Simulation summary

short-circuited Cu(111)/HfO2(001)/Cu(111) capacitor with a polar Pca2_1 film, 8 cation planes thick, fcc Cu strained to fit the film, abrupt single-domain model, polarization counted from cubic fluorite, planes counted from the interface that the polarization points away from
functional: r²SCAN+rVV10
remark: not checked against measurements; the electrode is strained by up to 5.3%
LDOS at EF (cation plane 1): 0.052 per eV per cation
LDOS at EF (cation plane 2): 0.0025 per eV per cation
LDOS at EF (cation plane 3): 0.00017 per eV per cation
LDOS at EF (cation plane 4): 1.8e-05 per eV per cation
LDOS at EF (cation plane 5): 5.1e-05 per eV per cation
LDOS at EF (cation plane 6): 0.00056 per eV per cation

short-circuited W(110)/Hf0.5Zr0.5O2(001)/W(110) capacitor with a polar Pca2_1 film, 8 cation planes thick, ordered alloy, bcc W strained to fit the film, abrupt single-domain model, polarization counted from cubic fluorite, planes counted from the interface that the polarization points away from
functional: r²SCAN+rVV10
remark: not checked against measurements
LDOS at EF (cation plane 1): 0.10 per eV per cation
LDOS at EF (cation plane 2): 0.0052 per eV per cation
LDOS at EF (cation plane 3): 0.00027 per eV per cation
LDOS at EF (cation plane 4): 2.1e-05 per eV per cation
LDOS at EF (cation plane 5): 5.2e-05 per eV per cation
LDOS at EF (cation plane 6): 0.00062 per eV per cation

short-circuited Ir(110)/Hf0.5Zr0.5O2(001)/Ir(110) capacitor with a polar Pca2_1 film, 8 cation planes thick, ordered alloy, fcc Ir strained to fit the film, abrupt single-domain model, polarization counted from cubic fluorite, polarized from bottom to top, with one O moved from the film's outermost layer into the electrode at the bottom interface, one per 79 Å², neutral cell, planes counted from the interface that the polarization points away from
functional: r²SCAN+rVV10
remark: not checked against measurements
LDOS at EF (cation plane 1): 0.046 per eV per cation
LDOS at EF (cation plane 2): 0.0033 per eV per cation
LDOS at EF (cation plane 3): 0.00020 per eV per cation
LDOS at EF (cation plane 4): 1.3e-05 per eV per cation
LDOS at EF (cation plane 5): 2.9e-05 per eV per cation
LDOS at EF (cation plane 6): 0.00039 per eV per cation

a shorted capacitor of wurtzite Al0.67Sc0.33N (0001) on Ti-ended TiN(111) and under Al(111), 8 cation planes thick, ordered alloy with zigzag chains of the rarer cation, rock-salt TiN and fcc Al strained to fit the film, abrupt single-domain model, polarized toward the top interface, planes counted from the interface that the polarization points away from
functional: r²SCAN+rVV10
remark: not checked against measurements; the bottom electrode is strained by up to 5.6%
LDOS at EF (cation plane 1): 0.056 per eV per cation
LDOS at EF (cation plane 2): 0.0073 per eV per cation
LDOS at EF (cation plane 3): 0.00081 per eV per cation
LDOS at EF (cation plane 4): 0.00010 per eV per cation
LDOS at EF (cation plane 5): 0.00017 per eV per cation
LDOS at EF (cation plane 6): 0.00063 per eV per cation